{"compound": "ordered Si2.5Ge0.5N4", "space_group": "Cc, no. 9", "system": "+1% isotropic strain within the (001) plane", "method": "PBEsol", "E(ε) − E(0) [meV atom⁻¹]": 2.924, "avg. in-plane stress (+ = tension) [GPa]": 4.460}
{"compound": "Al3P2As", "space_group": "P3m1, no. 156", "system": "uniaxially strained by -1.5% along [1-100]", "method": "PBE", "E(ε) − E(0) [meV atom⁻¹]": 1.802, "axial stress under uniaxial loading (tensile positive) [GPa]": -1.765}
{"compound": "Tl2ClI", "system": "sheet, +6% biaxial strain in its plane", "method": "rSCAN", "E(ε) − E(0) [meV atom⁻¹]": 27.53, "mean in-plane 2D stress (positive = tensile) [N/m]": 1.098}
{"compound": "In2GaSe3", "space_group": "C2/m, no. 12", "system": "under biaxial strain of -4.5% in the (001) plane, other dimensions fixed", "method": "PBE+D3(BJ)", "E(ε) − E(0) [meV atom⁻¹]": 46.15, "avg. in-plane stress (+ = tension) [GPa]": -7.182}